formula  case  theory  remark  vacancy-hop activation energy relative to W self-diffusion (migration barrier difference minus binding energy) [eV]
La_W in a-W2C  average over sites  PBEsol on r²SCAN geometries  not checked against measurements; a learned potential made the glass; some hops end in hardly any well; some hops differ from the host atom's; only 1 site gave a value; sites were chosen for an easy hop of the host's atom  -1.97